Calculated properties

| Compound | Space group | Theory | Remark | Result |
|---|---|---|---|---|
| trigonal Ta₃Hf₂N₄ | P3̄m1 | GGA-PBEsol | - | average volume per atom 11.8 A^3/atom |
| tetragonal CuPtMg₄ | I422 | HSE | without LO-TO splitting | highest Γ-point phonon frequency 273 cm-1 |
| orthorhombic PtPdK₄H₄ | Cmmm | r2SCAN+SOC | - | enthalpy of formation -0.33 eV atom⁻¹ |
| tetragonal CuNa₂TlO₂ | I4mm | PET-MAD-S 1.6+D3(BJ) (machine-learned potential) | doubtful: the cell is unstable against strain in DFT | elastic modulus C11 81.97 GPa; elastic modulus C12 31.88 GPa; elastic modulus C13 43.86 GPa; elastic modulus C33 90.04 GPa; elastic modulus C44 -7.38 GPa |
| trigonal MoTaN₂ | P321 | GGA-PBEsol | doubtful | ρ(300 K) 134.4 μΩ·cm |
| tetragonal WTa₂Zr | P4/mmm | HSE | - | theoretical band gap 0.00 eV |
| cubic VRbF₃ | Pm3̄m | WC | - | largest atomic spin magnetic moment 2.524 μB |
| K4CdP2 | R-3m | r²SCAN | - | average volume per atom 36.1 A^3/atom |
| Re3Ag | Cmmm | vdW-DF-cx | - | average volume per atom 15.4 A^3/atom |
| hexagonal GeHgSeTe | P6̄m2 | rVV10 | - | enthalpy of formation 0.04 eV atom⁻¹ |
| tetragonal Y₃O₄I | P4/mmm | MACE-MPA-0 (machine-learned potential) | - | elastic modulus C11 182.7 GPa; elastic modulus C12 59.32 GPa; elastic modulus C13 23.42 GPa; elastic modulus C33 83.50 GPa; elastic modulus C44 -4.62 GPa |
| rhombohedral GeSbSe₃ | R3̄ | optPBE-vdW | - | lowest zone-centre optic mode frequency (negative when imaginary) 36.49 cm-1 |
| LaCo2Si | R-3m | PBEsol+SOC | - | theoretical band gap 0.00 eV |
| tetragonal Ba₃STe₂ | I4/mmm | MVS | doubtful | electron effective mass 0.40 m_0 |
| In2Ga2AsSb2P | Pm | MS2 | - | E_mix (ref. In₂Ga₂AsSb₃ and In₂Ga₂AsP₃, both Pm) 36.94 meV/atom |
| Ir2Pd3 | C2/m | OFR2 | - | average volume per atom 14.4 A^3/atom |